Calculated properties

TASK predicts that near-interfacial V_O in an amorphous HfO2/Al2O3 bilayer, both layers amorphous (d = 0.9 Å from interface 1 into a-Al2O3, first shell 2 Al / 1 Hf) (remark: one site in one model; a metastable level in HSE06; a lower structure may be missing; the same calculation in HSE06 missed its lab check) has an E(+2/+1) − E_V, with E_V of amorphous HfO2 of 3.58 eV.